Calculated properties

Calculations on orthorhombic CdZn3SeTe3 (Amm2, orthorhombic) with PET-MAD-S 1.6 (machine-learned potential) yield a volume of 29 Å³ per atom.